Calculated properties

1. Rb2Sc9Te12 (rubidium scandium telluride) (P-31m): r2SCAN shear modulus 20 GPa, Young's modulus 49 GPa
2. As6O25Si5 (P-31c): r2SCAN shear modulus 51 GPa, Young's modulus 127 GPa
3. TaWC (tantalum tungsten carbide) (P4/nmm): r2SCAN shear modulus 168 GPa, Young's modulus 427 GPa
4. AlAsGeO6 (P1): r²SCAN+rVV10 shear modulus 28 GPa, Young's modulus 67 GPa